| formula | space group | case | method | remark | result | experiment |
|---|---|---|---|---|---|---|
| Ta₃NbO₁₀ | Pm, #6 | (100) biaxial strain, ε = +1.5% | PET-OMAD-S (machine-learned potential) | - | elastic strain energy 8.266 meV/atom; avg. in-plane stress (+ = tension) 6.444 GPa | - |
| GeSnS₂Se₂ | - | freestanding sheet, isotropic in-plane strain of +2.4% | PET-OMAD-S (machine-learned potential) | - | elastic strain energy 11.68 meV/atom; mean normal membrane stress (tension positive) 1.964 N/m | - |
| Ga₄AlP₅ | I4̄, #82 | - | PET-MAD-S 1.6 (machine-learned potential) | - | volume 20.3 Å³ per atom | - |
| WSnS4 | P-6m2 | - | PBE+D3(BJ) | - | cell parameter a 3.361 Å; lattice parameter c 11.97 Å; density ρ 6.106 g/cm^3; mean distance to the closest neighbouring atom 2.500 Å; minimum first-shell distance around S 2.457 Å; largest S–ligand distance in the first coordination shell 2.543 Å | - |
| Sn₂ZrGeO₈ | Pmm2, #25 | - | SevenNet-0 (machine-learned potential) | - | heat of formation -1.90 eV/atom | - |
| TaNb2V2N5 | R3m | - | r²SCAN+rVV10 | - | theoretical energy gap 0.00 eV | - |
| B2 CoAl | Pm3̄m, #221 | - | PET-OMat-S (machine-learned potential) | - | Voigt–Reuss–Hill shear modulus 101.8 GPa; Young's modulus (Voigt–Reuss–Hill average) 256.1 GPa; elastic constant C11 260.3 GPa; elastic constant C12 134.0 GPa; elastic constant C44 140.2 GPa | Young's modulus = 294 GPa (B2) |
| ZrWO₅ | Pm, #6 | under biaxial strain of -4.5% in the (100) plane, other dimensions fixed | DFT (PBEsol) | doubtful | elastic strain energy 51.97 meV/atom | - |